According to r2SCAN, wurtzite aluminum arsenide (+2.4% [0001] uniaxial strain) has a lowest ω$_{opt}$(Γ) (< 0 if imaginary) of 79.65 cm⁻¹, an average κ$_{L}$ at room temperature of 85.34 W/(m·K), a phonon thermal conductivity perpendicular to the c-axis at room temperature of 85.98 W/(m·K), a c-axis lattice thermal conductivity at room temperature of 84.06 W/(m·K) and a lattice thermal conductivity (κ$_{xx}$ + κ$_{yy}$ + κ$_{zz}$)/3 at room temperature with one isotope per element of 85.34 W/(m·K). When unstrained AlAs (F-43m) is measured, the thermal conductivity is 0.91 W/(cm K), or 91 W/(m K). When unstrained AlAs (zincblende, F-43m) is measured, the thermal conductivity is 0.91 W/(cm K) (300 K). According to PBEsol, monoclinic AgIn$_{2}$NiBiSb (#5) (under 4 GPa pressure) has a lowest ω$_{opt}$(Γ) (< 0 if imaginary) of 39.42 cm⁻¹.